Calculated properties

r2SCAN+rVV10 gives the reaction CH3* + H* → CH4(g) (recombinative desorption) at the two atoms of the upper terrace's last dimer (Si-CH3 and Si-H) on rebonded SB-stepped Si(001)-2×1 surface (otherwise bare) (4.73 nm² cell) (remark: this method missed its lab check on barriers; the steps were kept buckled, though a level form with spins is lower in some methods) an activation energy of 2.83 eV and a barrier for the back reaction of the adsorbed products of 1.14 eV. r2SCAN+rVV10 predicts that the reaction Si-N + H2 → Si-H + H-N of one molecule with one Si-N bond in Si4O5N2 glass (at the bond with the lowest transition state found) (remark: barely checked against measurements; a learned potential made the glass; probably about 0.2 eV too low, to judge by coupled cluster on molecules) has an activation barrier ΔE‡ referenced to the molecule's most stable precursor state at the bond of 0.92 eV.